Calculations on IrPt2PdSi4 (Pm) (+1% biaxial strain in the (010) plane) with DFT-LDA yield a density of states within about 0.2 eV of the Fermi energy of 0.221 states/eV per atom, a strain energy per atom of 2.077 meV atom⁻¹ and an average of the two in-plane principal stresses (tension taken as positive) of 2.141 GPa. With DFT (PBEsol), we obtain for ScHf2VC4 (P2/m) (-3% biaxial strain in the (010) plane) a density of states within about 0.2 eV of the Fermi energy of 0.194 states/eV per atom, a strain energy per atom of 36.33 meV atom⁻¹ and an average of the two in-plane principal stresses (tension taken as positive) of -17.91 GPa. With HSE06 hybrid DFT, we obtain for SrTiH4 (R-3m) a C33 of 184.8 GPa, a C44 of 53.72 GPa, a νH of 0.250, a longitudinal acoustic velocity (polycrystalline average) of 6.008 km/s, a vt (polycrystal) of 3.469 km/s and an elastic-constant Debye temperature TD of 522.7 K. With DFT (PBEsol), we obtain for Rb2CaMgSb2 (P-4m2) (remark: doubtful) a static k value of 11.9.